InGaZnO4 (space group P2/m), Al on Ga's site next to N on O's site, an ordered alloy
functional: HSE06
association energy for (Al_{Ga}-N_{O})^{0} from Al_{Ga}^{0} + N_{O}^{0} (positive = bound): -0.14 eV
association energy for (Al_{Ga}-N_{O})^{-} from Al_{Ga}^{0} + N_{O}^{-} (positive = bound): -0.26 eV

C17H9Cl2NO3Pb (space group P-1), (10-1)-oriented surface, terminated by HCl (out of C2OH2Cl), with H (out of CH2), CH (out of CH2), C2OH (out of C2OH2Cl) and C beneath
functional: r2SCAN+rVV10
outward relaxation of surface H atoms relative to the slab center: 0.03 angstrom
outward relaxation of surface Cl atoms relative to the slab center: -0.11 angstrom

double perovskite NbDySr2O6, Dy_{Nb} center
functional: r2SCAN with HSE06 band edges
remark: further charges may be stable
spectral width of the emission at room temperature (e⁻ capture, initial q = -1): 0.57 eV

barium cadmium tantalate (space group P-3m1), N_{O} center, on the 3e position, fractional coordinates 0.5, 0, 0
functional: r2SCAN with HSE06 band edges
remark: further charges may be stable
no. of unpaired e⁻ (charge +3): 0.00
no. of unpaired e⁻ (charge +2): 1
no. of unpaired e⁻ (charge 0): 1
no. of unpaired e⁻ (charge -1): 0.00

Ag2YSi2 (space group I4/mmm), dilute B_{Si} center
functional: r2SCAN
remark: with a chemical potential of -0.17 eV for the replaced atom
enthalpy of solution from the pure element: 1.00 eV

stannite copper cobalt tin selenide, (110)-oriented surface, Se-terminated, with 2 Cu beneath, from the bulk band edges
functional: r2SCAN
CBM depth below vacuum: 5.1 eV

SnCd2GeP4 (space group I-4), (110)-oriented surface, P-terminated, with CdSn beneath, from the bulk band edges
functional: HSE06
CBM depth below vacuum: 4.1 eV

MgBa2B6O12 (space group R-3), Be_{B} center
functional: HSE06
(0/−) charge transition level above the VBM: 1.65 eV
(0/−) charge transition level below the CBM: 5.54 eV